DFT results

SrCaSn2Te3S [Pm, No. 6] | r²SCAN (remark: doubtful) | directionally averaged long-wavelength refractive index: 2.996